Compound & Case & Theory & Remark & Result \\
\hline
otherwise clean (110)-oriented GaAs surface & reaction H* + H* → H2(g) (recombinative desorption) at two top atoms that face each other across a trough (Ga-H and As-H), 1.35 nm² surface cell & HSE06-D3(BJ)//r²SCAN+rVV10 & not checked against measurements & reaction energy to the separated products -0.18 eV; reaction energy ΔE before by-product desorption, products adsorbed -0.29 eV; desorption energy of the gas-phase product 0.11 eV \\
reaction Ni(CH3NC(CH3)NCH2)(Me-amd)* → Ni(Me-amd)* + CH3NC(CH3)NCH2* on Ni(111) & Me-amd: N,N'-dimethylacetamidinate & rev-vdW-DF2 & this method puts whole depositions too far uphill & reaction energy relative to isolated adsorbed species, without coadsorbate interactions 0.31 eV \\